First-principles data

Th3Co3SnPb2 (Amm2, no. 38); DFT-r2SCAN; density of states within about 0.4 eV of the Fermi level 0.439 states/eV per atom; energy of mixing from ThCoSn and ThCoPb in the P-62m structure -5.235 meV/atom
TaW2Si6 (C2/m, no. 12), Mn substituting for W, 1 out of 6; DFT-PBE; density of states within about 0.4 eV of the Fermi level 0.255 states/eV per atom
Sn2Pb3Ge5 (R3m, no. 160), Bi substituting for Sn (site 1 of 2), dopant: Bi, 25%; DFT-r2SCAN; density of states within about 0.4 eV of the Fermi level 0.172 states/eV per atom
KNb4O5F (P4/mmm, no. 123); DFT-PBEsol; density of states within about 0.4 eV of the Fermi level 0.237 states/eV per atom
SnPbGeSi (Pmm2, no. 25); DFT (LDA); density of states within about 0.4 eV of the Fermi level 0.228 states/eV per atom; energy of mixing from Sn2GeSi and Pb2GeSi in the Pmm2 structure 21.11 meV/atom
AuSn2 (Pbca), Sb substituting for Sn (site 1 of 2), 1 in 16; DFT-r2SCAN (remark: doubtful: the average over energy may be far from the value at the Fermi level itself, and can even change the other way); density of states within about 0.4 eV of the Fermi level 0.305 states/eV per atom
ZnAl (R-3m, no. 166), neutral vacant Al site, 50-atom supercell; optB86b-vdW (remark: doubtful: the k-mesh, or the interpolation on it, may be too coarse); density of states within about 0.4 eV of the Fermi level 0.348 states/eV per atom
Au2PbP2 (Cmcm); rSCAN; density of states within about 0.4 eV of the Fermi level 0.309 states/eV per atom
Hf3InN4 (Pm-3m, no. 221); DFT-PBE; density of states within about 0.4 eV of the Fermi level 0.266 states/eV per atom
η2-AlCu, neutral vacant Al site (next to 6 Al and 6 Cu), 30-atom supercell; DFT (LDA); density of states within about 0.4 eV of the Fermi level 0.240 states/eV per atom
TiTaNbC3 (P3m1, no. 156), neutral vacant Ta site, 24-atom supercell; DFT-r2SCAN; density of states within about 0.4 eV of the Fermi level 0.254 states/eV per atom
Pt3PdGe2Si2 (Pm); SCAN; density of states within about 0.4 eV of the Fermi level 0.251 states/eV per atom
Ti4CN3 (R-3m, no. 166), B substituting for C, 1 out of 4; DFT-r2SCAN; density of states within about 0.4 eV of the Fermi level 0.356 states/eV per atom
Ba4FeNiO8 (Pc), neutral O vacancy (site 4 of 8), 28-atom cell; DFT-PBE; density of states within about 0.4 eV of the Fermi level 0.244 states/eV per atom; spin polarisation near the Fermi level -0.94 %; net spin moment of the cell 13.15 μB; largest spin moment on one atom 2.518 μB
Heusler Co2MnGa, neutral Ga antisite on the Co site, 32-atom supercell; DFT-PBE; density of states within about 0.4 eV of the Fermi level 0.594 states/eV per atom; spin polarisation near the Fermi level 47.32 %; largest spin moment on one atom 2.681 μB
Ge2SbAuTe5 (P3m1, no. 156); DFT-r2SCAN; density of states within about 0.4 eV of the Fermi level 0.495 states/eV per atom
V2CoNiSi2 (P-4m2, no. 115), Cr substituting for vanadium, 1 out of 8; DFT-PBE; density of states within about 0.4 eV of the Fermi level 0.638 states/eV per atom; spin polarisation near the Fermi level 50.48 %; net spin moment of the cell 4.704 μB; largest spin moment on one atom 2.683 μB
ordered ZrAs1.5P0.5 (Pm, no. 6), neutral vacant P site (7-fold site), 24-atom supercell; DFT-PBE; density of states within about 0.4 eV of the Fermi level 0.317 states/eV per atom
rock-salt TiN (Fm-3m), C substituting for N, 1 in 16; DFT-PBEsol; density of states within about 0.4 eV of the Fermi level 0.391 states/eV per atom
MgPd5P (P4/mmm, no. 123), neutral Mg antisite on the Pd site (12-fold site), 28-atom supercell; DFT-r2SCAN; density of states within about 0.4 eV of the Fermi level 0.233 states/eV per atom
TaWMoN3 (R3, no. 146), neutral vacant Mo site, 24-atom supercell; DFT-r2SCAN; density of states within about 0.4 eV of the Fermi level 0.251 states/eV per atom
Na4MgAu (I422, no. 97), Cd substituting for Mg, 1 out of 4; BLYP; density of states within about 0.4 eV of the Fermi level 0.368 states/eV per atom
AlB2-type TiB2 (P6/mmm), neutral Ti vacancy, 24-atom cell; TPSS; density of states within about 0.4 eV of the Fermi level 0.196 states/eV per atom
C15 yttrium dialuminide, neutral O interstitial, 48-atom supercell; DFT-PBE (remark: doubtful: the average over energy may be far from the value at the Fermi level itself, and can even change the other way); density of states within about 0.4 eV of the Fermi level 0.478 states/eV per atom
SnGeTe2 (Pmn21); rev-vdW-DF2; density of states within about 0.4 eV of the Fermi level 0.101 states/eV per atom
alpha-Sn (Fd-3m); DFT-PBE; density of states within about 0.4 eV of the Fermi level 0.099 states/eV per atom
WCrSi4 (C2/m, no. 12), Co substituting for Cr, 1 out of 6; DFT (LDA); density of states within about 0.4 eV of the Fermi level 0.218 states/eV per atom
TaMoSe4 (P-6m2, no. 187), neutral vacant Se site (next to 3 Mo), 24-atom supercell at -0.75% (0001) epitaxial strain; PBE+D3(BJ); density of states within about 0.4 eV of the Fermi level 0.468 states/eV per atom
B19 TiPt (Pmma, no. 51); DFT-PBE; density of states within about 0.4 eV of the Fermi level 1.037 states/eV per atom
NaFeAs (P4/nmm), Cd substituting for Na, 1 in 8; WC; density of states within about 0.4 eV of the Fermi level 0.687 states/eV per atom; net spin moment of the cell 0.000 μB; largest spin moment on one atom 2.123 μB
ordered Sn0.375Si0.125Ge0.5 (P3m1, no. 156), neutral vacant Ge site (site 2 of 4), 32-atom supercell; DFT-PBE; density of states within about 0.4 eV of the Fermi level 0.217 states/eV per atom
Ni12AlGeSi2 (I4/mmm); WC (remark: doubtful); density of states within about 0.4 eV of the Fermi level 0.650 states/eV per atom